First-principles data

ZnAuTi2Sb3 (P21/m)
functional: r2SCAN+rVV10
ρ: 8.52 g/cm^3
decomposition energy ΔEd (compound minus competing phases): 51 meV/atom
cohesive energy: 3.76 eV/atom
DOS at the Fermi level: 0.23 per eV per atom

RhAuGe2S6 (Pc)
functional: r2SCAN+rVV10
ρ: 5.07 g/cm^3
decomposition energy ΔEd (compound minus competing phases): 45 meV/atom
cohesive energy: 4.01 eV/atom

Ca2AsN3 (Cmc21)
functional: r2SCAN meta-GGA
ρ: 3.62 g/cm^3
cohesive energy: 4.35 eV/atom

V4C3 (I4/mmm)
functional: r2SCAN meta-GGA
ρ: 5.71 g/cm^3
cohesive energy: 6.48 eV/atom
DOS at the Fermi level: 0.472 per eV per atom

YRu3P4 (P21/c)
functional: r2SCAN+rVV10
ρ: 7.06 g/cm^3
decomposition energy ΔEd (compound minus competing phases): 84 meV/atom
cohesive energy: 5.72 eV/atom
DOS at the Fermi level: 0.31 per eV per atom

Al4O3 (P21/m), spin-unpolarized
functional: r2SCAN meta-GGA
ρ: 2.85 g/cm^3
cohesive energy: 5.49 eV/atom
DOS at the Fermi level: 0.117 per eV per atom

NaCr3O8 (C2/m)
functional: r2SCAN+U
ρ: 3.24 g/cm^3
decomposition energy ΔEd (compound minus competing phases): -22 meV/atom

Y2Sr2Se5 (P-1)
functional: r2SCAN meta-GGA
ρ: 4.50 g/cm^3
decomposition energy ΔEd (compound minus competing phases): 24 meV/atom
cohesive energy: 4.99 eV/atom

Mg3Rh2Sb4 (R3)
functional: r2SCAN+rVV10
ρ: 6.31 g/cm^3
decomposition energy ΔEd (compound minus competing phases): 89 meV/atom
cohesive energy: 3.59 eV/atom
DOS at the Fermi level: 0.43 per eV per atom

MgGaAt5 (C2/m)
functional: r2SCAN+rVV10
ρ: 6.77 g/cm^3
decomposition energy ΔEd (compound minus competing phases): 12 meV/atom

Mo3Mn2C (P4132)
functional: r2SCAN meta-GGA
ρ: 8.50 g/cm^3
decomposition energy ΔEd (compound minus competing phases): 40 meV/atom
cohesive energy: 5.19 eV/atom
DOS at the Fermi level: 0.61 per eV per atom

MoSi (P213)
functional: r2SCAN meta-GGA
ρ: 7.19 g/cm^3
decomposition energy ΔEd (compound minus competing phases): 107 meV/atom
cohesive energy: 5.47 eV/atom
DOS at the Fermi level: 0.61 per eV per atom